Simulation summary

## chlorine interstitial (Cl_i) in a-In-Ga-Zn-O with In:Ga:Zn = 4:2:3, at a site where it rests at charge -1 as a chloride ion, with Cl bonded to Zn at 2.56 Å, In at 2.60 Å, Zn at 2.82 Å, In at 2.98 Å, Fermi level at the conduction band minimum, against ½Cl2
HISS results
remark: a learned potential made the glass; not checked against measurements; one site in one model; includes a lasting rearrangement of the glass
formation energy at charge -1: -0.85 eV

## clean GaN(10-10), band of the N-H stretch of NH bonded to three Ga (one mode per cell) at the reacting site after the step H2O(g) → OH* + H* (at two bonded surface atoms (bare Ga and bare N)), computational cell 1.3 nm² in area
DFT-PBEsol results
remark: not checked against measurements; the product may have lower forms
infrared band strength per cell for out-of-plane polarisation: 6.0 km/mol

## polar orthorhombic (Pca21) HfO2 with Ga on 18.8% of the cation sites and compensating vacancies on 4.69% of the O sites, stress-free, one quasi-random Hf26Ga6O61 cell, single domain, axis 1 the long one and 3 along the polarization as counted from fluorite
DFT-PBEsol results
remark: not checked against measurements
stress-form piezoelectric constant (e33): -1.36 C/m2
stress-form piezoelectric constant (e31): -0.85 C/m2
stress-form piezoelectric constant (e32): -1.01 C/m2
stress-form piezoelectric constant (e15): -0.02 C/m2
stress-form piezoelectric constant (e24): 0.49 C/m2

## InGaZnO₄ (P2/m), Ir substitutional on Ga (Ir_{Ga}), Ga and Zn ordered in rows, charge +1, spin 1/2, about Cs symmetry, nucleus: Ga with 5 O at 1.89 to 2.23 Å, 3.16 Å from the atom with the most spin
r2SCAN on HSE06 geometries results
CQ(⁶⁹Ga): 9.29 MHz
atomic spin population (Voronoi partitioning): -0.002 electrons

## Hf-site co-substituted SrHfO₃ perovskite (1 Ga + 1 Nb, 8-f.u. cell), zero-stress geometry in P-1, lowest-energy atomic arrangement found, axes chosen so that apc ≤ bpc ≤ cpc
DFT-PBEsol results
remark: not checked against measurements
a: 4.036 Å
cell parameter along the b axis: 4.039 Å
unit cell parameter c: 4.046 Å
volume per f.u.: 65.95 Å^3
mean angle subtended at a shared anion by adjacent octahedral cations: 158.8 °
max(abs(α − 90°), abs(β − 90°), abs(γ − 90°)): 0.2 °

## cyclo[CCHCHCHCHCH] adsorbed on Si-terminated TiSi(210) (axes b < c < a)
rev-vdW-DF2 results
total net Bader charge summed over the adsorbate atoms: -0.91 e
adsorption-induced work function shift Δφ for a surface area of 0.97 nm² per adsorbate: -0.68 eV
ω_max of the adsorbate (harmonic): 3103 cm^-1

## HfO₂ (Pca2₁), H in an interstitial position complexed with a C substitutional on O (Hᵢ–C_{O}), lowest-energy configuration for each charge state
DFT-HSE06 results
remark: not checked against measurements
relaxation volume (charge state -3, electron reservoir at the VBM): 12.1 Å^3
ΔV_rel (q = -3, EF = EC): 7.9 Å^3
dΔE_f/dε for (001) in-plane biaxial strain (positive in tension), q = -3, εF = 0 at the VBM: -151 meV/%
dE^f/dε under [100] uniaxial tension, charge state -3, EF = EV: 17 meV/%

## V_N near the Si₃N₄/GaN interface on the polar faces of GaN, interface 1, GaN (0001) (Ga face)/amorphous Si₃N₄, d = 5.5 Å into the Si₃N₄, site bonded to 3 Si atoms
DFT-HSE06 results
remark: one site in one model; a metastable level; the defect moves or rebonds away from this site; this method missed its lab check
E(+1/0) − EV, with EV of GaN: 3.09 eV
Ec − E(+1/0), GaN: 0.12 eV
+1/0 trap level above the valence band edge of amorphous Si₃N₄: 2.72 eV
Ec − E(+1/0), amorphous Si₃N₄: 1.73 eV

## TiN (100), bare, ethanol adsorbed, 1.16 nm² of surface per supercell
r2SCAN+rVV10 results
shortest oxygen–titanium distance, from the molecule to the surface: 2.28 Å
shortest hydrogen–nitrogen distance, from the molecule to the surface: 2.18 Å
net Bader charge of the adsorbed molecule: -0.03 e

## dried a-SiO₂ surface (strained, exposed Si, 1.4 free OH nm⁻²), band of the Si-O stretch of OH bonded to Si (mixed with the motion of the slab's own bonds; one mode per cell) at the reacting site before the step O-H* + SiMe3(NMe2) → O-SiMe3* + HNMe2, computational cell 1.5 nm² in area
DFT-PBEsol results
remark: such values missed their lab check in r2SCAN+rVV10; one small patch, and a learned potential made the glass
harmonic frequency: 937 cm^-1

## dissociative electron capture by gaseous ZrCl₂(NH₂) to give ZrCl(NH₂)⁻ and atomic chlorine
ωB97M-V//ωB97X-D3(BJ) results
remark: not checked against measurements
thermochemical reaction threshold ΔE(0 K): 4.43 eV

## surface reaction MoF₆_ads → MoF₅_ads + F_ads on Mo(110) with 10.7 × 10¹⁴ cm⁻² of preadsorbed F, slab area 1.12 × 10⁻¹⁴ cm² per cell
harmonic transition-state theory on RPBE//rev-vdW-DF2 results
remark: the layer rearranges into a higher form than its reference, and a lower one may exist; the layer has a lower arrangement that the search missed; DFT didn't follow the whole path; may be too fast, as any rise to the separated fragments isn't counted
decadic logarithm of the forward rate coefficient in s⁻¹ at 200 °C: 7.1
decadic logarithm of the forward rate coefficient in s⁻¹ at 300 °C: 8.0
decadic logarithm of the forward rate coefficient in s⁻¹ at 400 °C: 8.6

## amorphous In-Zn oxide (In:Zn = 1:3), Zn atom (bonded to 4 O at 1.89 to 2.22 Å), defect-free, quenched sample 4
LAK on r2SCAN geometries results
remark: such values missed their lab check; a learned potential made the glass
nuclear quadrupole coupling constant C_Q of ⁶⁷Zn: 35.8 MHz

## W (Im-3m), suspended (111)-oriented film, 1.83 nm in thickness,, 20 monolayers, 300 K, transport along [1-21]
DFT-r2SCAN results
remark: not checked against measurements
width-normalised ballistic conductance for a chemical potential shift of -0.2 eV: 10.2 G₀/nm
width-normalised ballistic conductance for a chemical potential shift of -0.1 eV: 10.8 G₀/nm
width-normalised ballistic conductance for a chemical potential shift of +0.1 eV: 7.88 G₀/nm
width-normalised ballistic conductance for a chemical potential shift of +0.2 eV: 8.29 G₀/nm

## Ga-Zn-O in the amorphous phase (Ga:Zn at. ratio 2:1), O atom (bonded to 2 Ga and 1 Zn; to 1 Ga and 2 Zn without the defect; 2.89 Å from the defect) at interstitial H (charge -1; as a hydroxyl; nearest metals Zn at 2.6 Å, Zn at 2.6 Å, Zn at 2.6 Å, Zn at 2.7 Å and Zn at 2.7 Å)
HSE06 on r2SCAN geometries results
remark: such values missed their lab check; a learned potential made the glass; metals trap two of the electrons, and in HSE06 such forms are almost never as stable as charge +1; includes a lasting rearrangement of the glass
NQCC C_Q for ¹⁷O: 5.10 MHz

## the aqueous cleavage of the B-N bond of B(OH)2-NHSiH3 (a cluster model of SiBN) by acid hydrolysis with H3O⁺, 3 further explicit waters, etchant at 1 mol/L, associative path
ωB97M-V/C-PCM//B3LYP-D4 results
remark: this method missed its lab check
ΔG‡(25 °C, largest rise from reactants or any earlier minimum): 48.4 kJ/mol
log10 of the pseudo-first-order Eyring rate constant per bond in s⁻¹ at 25 °C and 1 mol/L etchant: 4.3